DFT results

Crystal & System & Method & Remark & Result \\
\hline
non-crystalline SnO$_2$ & reaction Sn-O + HBr → Sn-Br + H-O of one molecule with one Sn-O bond, single reaction site picked for a low TS: breaking bond 1.93 Å, first shell of attacked Sn 5 O, first shell of leaving O 2 Sn, angle at leaving atom 128° & r2SCAN+rVV10 & a learned potential made the glass & theoretical band gap at Γ of the host cell before the molecule is added 1.21 eV \\
non-crystalline CaMgSi$_2$O$_6$ & reaction Mg-O + NH3 → Mg-NH2 + H-O of one molecule with one Mg-O bond, at one 2.19 Å bond picked as typical, with the attacked Mg bonded to 6 O, and the leaving O to 1 Si, 2 Mg and 1 Ca at angles of 93°, 113° and 138° to the bond & PBE0-D3(BJ) on r2SCAN+rVV10 geometries & a learned potential made the glass & theoretical band gap at Γ of the host cell before the molecule is added 6.69 eV; theoretical HOMO–LUMO gap of the reactant-complex cell at Γ 6.65 eV; theoretical E$_g$(Γ) at the transition state 6.39 eV; theoretical E$_g$(Γ) of the product cell 6.00 eV \\
porous organosilicate glass (SiCOH) with a CH3:Si ratio of 2:3 (Si$_{27}$C$_{18}$O$_{45}$H$_{54}$ model) & reaction Si-CH3 + CH3OH → Si-OCH3 + CH4 of one molecule with one Si-CH3 bond, one representative site, d(Si–C) = 1.84 Å, attacked Si bound to 3 O + 1 C, leaving C to 3 H + 1 Si, ∠Si–C–X = 109°, 111°, 112° & PBE0-D3(BJ) on r2SCAN+rVV10 geometries & the glass is a bond-switching model & theoretical band gap at Γ of the host cell before the molecule is added 7.70 eV; theoretical HOMO–LUMO gap of the reactant-complex cell at Γ 6.80 eV; theoretical E$_g$(Γ) at the transition state 6.82 eV; theoretical E$_g$(Γ) of the product cell 7.66 eV \\
non-crystalline La$_2$Hf$_2$O$_7$ & reaction La-O + HF → La-F + H-O of one molecule with one La-O bond, one reaction site selected for a low transition state, bond length 2.43 Å, 5 O on the attacked La, 1 Hf and 2 La on the leaving O, angles to that bond at O of 118° and 129° & PBE0-D3(BJ) on r2SCAN+rVV10 geometries & a learned potential made the glass; the molecule falls apart with no barrier; the attacked bond doesn't fully break & theoretical E$_g$(Γ) of the product cell 6.24 eV \\
a-SiBCN containing 8 at.% H (Si$_{28}$B$_{24}$N$_{54}$C$_8$H$_{10}$ cell) & reaction Si-N + HBr → Si-Br + H-N of one molecule with one Si-N bond, at one 1.77 Å bond picked for a low transition state and for a low product, with the attacked Si bonded to 3 N and 1 C, and the leaving N to 1 H, 1 B and 1 Si at angles of 108° and 146° to the bond & PBE0-D3(BJ) on r2SCAN+rVV10 geometries & the glass is a bond-switching model; this glass's gap and easiest reactions may be those of defects; the molecule splits at another bond first & theoretical E$_g$(Γ) of the product cell 4.13 eV \\
non-crystalline Ta$_3$N$_5$ & reaction Ta-N + HCl → Ta-Cl + H-N of one molecule with one Ta-N bond, single 1.89 Å bond picked for low TS energy, attacked Ta 5-fold coordinated by N, leaving N 3-fold coordinated by Ta with its other bonds at 93° and 172° to this one & PBE0-D3(BJ) on r2SCAN+rVV10 geometries & a learned potential made the glass & theoretical band gap at Γ of the host cell before the molecule is added 2.97 eV \\
amorphous Ta2O5 & reaction Ta-O + CH3OH → Ta-OCH3 + H-O of one molecule with one Ta-O bond, at one 1.84 Å bond picked as typical, with the attacked Ta bonded to 6 O, and the leaving O to 2 Ta at an angle of 145° to the bond & PBE0-D3(BJ) on r2SCAN+rVV10 geometries & a learned potential made the glass; the attacked bond doesn't fully break; a higher saddle may lie on the way; the search may have missed a lower form & theoretical E$_g$(Γ) at the transition state 5.32 eV \\
non-crystalline Nb$_2$O$_5$ & reaction Nb-O + H2 → Nb-H + H-O of one molecule with one Nb-O bond, single 3.99 Å bond picked for low TS energy, attacked Nb 6-fold coordinated by O, leaving O 2-fold coordinated by Nb with its other bonds at 55° and 167° to this one & PBE0-D3(BJ) on r2SCAN+rVV10 geometries & a learned potential made the glass; reducing the cations instead may be far more favourable; the attacked bond doesn't fully break & theoretical E$_g$(Γ) at the transition state 4.76 eV; theoretical E$_g$(Γ) of the product cell 4.23 eV \\
non-crystalline MgSiO$_3$ & reaction Si-O + HCl → Si-Cl + H-O of one molecule with one Si-O bond, attack at Si with 4 O nearest neighbors, breaking a typical 1.73 Å bond to O, which has 2 Si and 1 Mg neighbors and bond angles of 120° and 132° with that bond & r2SCAN+rVV10 & a learned potential made the glass; the molecule falls apart with no barrier & theoretical E$_g$(Γ) of the product cell 4.30 eV \\
non-crystalline Y$_2$Si$_2$O$_7$ & reaction Y-O + NH3 → Y-NH2 + H-O of one molecule with one Y-O bond, for one 2.37 Å Y–O linkage taken as typical, its attacked Y having 7 bonds to O and its outgoing O having 1 to Si and 2 to Y, at 87° and 129° to the linkage & PBE0-D3(BJ) on r2SCAN+rVV10 geometries & a learned potential made the glass & theoretical band gap at Γ of the host cell before the molecule is added 6.63 eV; theoretical HOMO–LUMO gap of the reactant-complex cell at Γ 7.00 eV \\
amorphous WO3 & reaction W-O + HF → W-F + H-O of one molecule with one W-O bond, at one 1.71 Å bond picked for a low transition state, with the attacked W bonded to 5 O, and the leaving O to 1 W & PBE0-D3(BJ) on r2SCAN+rVV10 geometries & a learned potential made the glass; its cells are open ones, with large voids & theoretical band gap at Γ of the host cell before the molecule is added 4.34 eV; theoretical HOMO–LUMO gap of the reactant-complex cell at Γ 4.32 eV \\
amorphous Zn2SiO4 & reaction Si-O + NH3 → Si-NH2 + H-O of one molecule with one Si-O bond, at one 1.63 Å bond picked as typical, with the attacked Si bonded to 4 O, and the leaving O to 1 Si and 2 Zn at angles of 124° and 129° to the bond & r2SCAN+rVV10 & a learned potential made the glass & theoretical band gap at Γ of the host cell before the molecule is added 2.66 eV; theoretical HOMO–LUMO gap of the reactant-complex cell at Γ 2.63 eV \\
non-crystalline GeO$_2$ & reaction Ge-O + HBr → Ge-Br + H-O of one molecule with one Ge-O bond, for one representative 1.75 Å Ge–O bond, attacked Ge coordinated by 4 O, leaving O by 2 Ge, Ge–O–Ge angle 135° & PBE0-D3(BJ) on r2SCAN+rVV10 geometries & a learned potential made the glass; the attacked bond doesn't fully break & theoretical E$_g$(Γ) of the product cell 5.18 eV \\
amorphous GeSe2 & reaction Se-Se + HBr → Se-Br + H-Se of one molecule with one Se-Se bond, at one 2.34 Å bond picked for a low transition state and for a low product, with the attacked Se bonded to 1 Se and 1 Ge, and the leaving Se to 1 Se and 1 Ge at an angle of 101° to the bond & PBE0-D3(BJ) on r2SCAN+rVV10 geometries & a learned potential made the glass & theoretical band gap at Γ of the host cell before the molecule is added 2.58 eV; theoretical HOMO–LUMO gap of the reactant-complex cell at Γ 2.57 eV; theoretical E$_g$(Γ) of the product cell 2.59 eV \\
organosilicate glass (SiCOH) with one methyl group to each Si (modelled as Si22C22O33H66) & reaction Si-O + CH3OH → Si-OCH3 + H-O of one molecule with one Si-O bond, at one 1.64 Å bond picked for a low transition state, with the attacked Si bonded to 3 O and 1 C, and the leaving O to 2 Si at an angle of 127° to the bond & PBE0-D3(BJ) on r2SCAN+rVV10 geometries & the glass is a bond-switching model & theoretical band gap at Γ of the host cell before the molecule is added 7.60 eV; theoretical HOMO–LUMO gap of the reactant-complex cell at Γ 7.45 eV; theoretical E$_g$(Γ) at the transition state 7.37 eV; theoretical E$_g$(Γ) of the product cell 7.60 eV \\